Computed values

We ran r²SCAN on a 2D sheet of InC12 and found that its average nearest-neighbor distance ⟨dNN⟩ is 1.588 Å and its cell length a is 4.253 Å.
We ran r²SCAN on TiPt7 in No. 139 ((001) in-plane biaxial strain of +1%, no out-of-plane cell relaxation) and found that its average nearest-neighbor distance ⟨dNN⟩ is 2.757 Å, its minimum first-shell distance around Ti is 2.742 Å and its maximum distance from Ti to its first-shell neighbors is 2.809 Å.